Computed values

As measured, Ti2InN (P63/mmc) has a density of 6.54 g/cm³ (theoretical density from lattice parameters). At the r²SCAN level, trigonal Ti2InN (P-3m1) shows a theoretical density of 6.42 g/cm^3, a decomposition energy (negative if stable) of 80 meV per atom, a cohesive energy of 5.27 eV/atom and a density of states at the Fermi level of 0.65 per eV per atom.

At the r²SCAN level, Ba2MgTeO6 (Fm-3m) shows a theoretical density of 6.44 g/cm^3, a decomposition energy (negative if stable) of -77 meV per atom and a cohesive energy of 5.03 eV/atom.

According to r²SCAN, tetragonal TaGa2Si (I4/mmm) has a theoretical density of 9.44 g/cm^3, a decomposition energy (negative if stable) of 266 meV per atom, a cohesive energy of 4.60 eV/atom and a density of states at the Fermi level of 0.47 per eV per atom.

According to r2SCAN+U, LaCu2O4 (C2/c) has a theoretical density of 6.49 g/cm^3 and a decomposition energy (negative if stable) of -21 meV per atom.

According to r²SCAN, orthorhombic YRhGeO5 (Pbam) has a theoretical density of 6.32 g/cm^3, a decomposition energy (negative if stable) of 30 meV per atom and a cohesive energy of 5.67 eV/atom.

According to r2SCAN+rVV10, rhombohedral Cs4MgCl6 (R-3c) has a theoretical density of 3.38 g/cm^3, a decomposition energy (negative if stable) of 21 meV per atom and a cohesive energy of 3.49 eV/atom.

At the r²SCAN level, monoclinic Cs2Li3WAs3Se (Pc) shows a theoretical density of 4.65 g/cm^3, a decomposition energy (negative if stable) of 32 meV per atom and a cohesive energy of 3.31 eV/atom.

At the r2SCAN+rVV10 level, triclinic Ba2Pb6La4V5S22 (P-1) shows a theoretical density of 5.56 g/cm^3, a decomposition energy (negative if stable) of 13 meV per atom and a cohesive energy of 4.91 eV/atom.

According to r2SCAN+rVV10, tetragonal HfZnAs2 (I-42d) has a theoretical density of 6.56 g/cm^3, a decomposition energy (negative if stable) of 279 meV per atom and a cohesive energy of 4.04 eV/atom.

According to r²SCAN, rhombohedral SrCa3Ni13 (R3m) has a theoretical density of 6.43 g/cm^3, a decomposition energy (negative if stable) of 59 meV per atom and a density of states at the Fermi level of 0.72 per eV per atom.

At the r2SCAN+rVV10 level, rhombohedral Mo13N24 (R-3m) shows a theoretical density of 7.52 g/cm^3, a decomposition energy (negative if stable) of 25 meV per atom, a cohesive energy of 5.70 eV/atom and a density of states at the Fermi level of 0.05 per eV per atom.

At the r2SCAN+U level, orthorhombic W2SiO6 (Pnma) shows a theoretical density of 7.79 g/cm^3 and a decomposition energy (negative if stable) of 111 meV per atom.

According to r²SCAN, monoclinic NaZnIn2(PO4)3 (C2/c) has a theoretical density of 4.34 g/cm^3, a decomposition energy (negative if stable) of 2 meV per atom and a cohesive energy of 4.98 eV/atom.

At the r²SCAN level, rhombohedral Fe3Sn (R-3m) shows a theoretical density of 8.43 g/cm^3, a decomposition energy (negative if stable) of 67 meV per atom, a cohesive energy of 4.24 eV/atom and a density of states at the Fermi level of 0.44 per eV per atom.

According to r2SCAN+D4, BiSbO2S (P21/m) has a theoretical density of 6.21 g/cm^3 and a decomposition energy (negative if stable) of 31 meV per atom.

At the r²SCAN level, orthorhombic Ti2V3CrB2C4 (Amm2) shows a theoretical density of 5.51 g/cm^3, a decomposition energy (negative if stable) of 48 meV per atom, a cohesive energy of 6.52 eV/atom and a density of states at the Fermi level of 0.38 per eV per atom.

According to r2SCAN+U, Ra2CePtO6 (P-3m1) has a theoretical density of 9.15 g/cm^3 and a decomposition energy (negative if stable) of 46 meV per atom.

At the r²SCAN level, tetragonal Mg3Ni3Al2 (P4/mmm) shows a theoretical density of 4.27 g/cm^3, a decomposition energy (negative if stable) of 47 meV per atom, a cohesive energy of 3.65 eV/atom and a density of states at the Fermi level of 0.41 per eV per atom.

According to r²SCAN, rhombohedral Cu15O8 (R-3m) has a theoretical density of 6.02 g/cm^3, a decomposition energy (negative if stable) of 55 meV per atom, a cohesive energy of 4.01 eV/atom and a density of states at the Fermi level of 0.41 per eV per atom.

At the r²SCAN level, monoclinic NbO(AsO4) (Cc) shows a theoretical density of 4.28 g/cm^3, a decomposition energy (negative if stable) of -45 meV per atom and a cohesive energy of 5.47 eV/atom.

At the r2SCAN+rVV10 level, rhombohedral CsPmTe2 (R-3m) shows a theoretical density of 5.43 g/cm^3 and a decomposition energy (negative if stable) of -97 meV per atom.

According to r²SCAN, MgWO4·H2O (C2/c) has a theoretical density of 4.44 g/cm^3, a decomposition energy (negative if stable) of 34 meV per atom and a cohesive energy of 5.26 eV/atom.

According to r2SCAN+rVV10, monoclinic CuCrO4 (copper(II) chromate) (P21/m) has a theoretical density of 4.28 g/cm^3, a decomposition energy (negative if stable) of -56 meV per atom and a cohesive energy of 4.69 eV/atom.

At the r2SCAN+rVV10 level, orthorhombic ReGaSi (Fdd2) shows a theoretical density of 11.64 g/cm^3, a decomposition energy (negative if stable) of 139 meV per atom and a cohesive energy of 5.49 eV/atom.